Calculated properties

Crystal, System, Theory, Remark, "E_seg (vs. film center, < 0 favorable) [eV per Ta]"
a free-standing (101) film of 6 cation layers cut from tetragonal (P42/nmc) ZrO2, "indexed on a 3.6 × 3.6 × 5.2 Å cell, bare, doped with 1 Ta for Zr and 1 N for O per 45 Å² cell, dopants in the outermost cation layer", PBEsol on r2SCAN+rVV10 geometries, the same calculation in r2SCAN+rVV10 missed its lab check, -0.275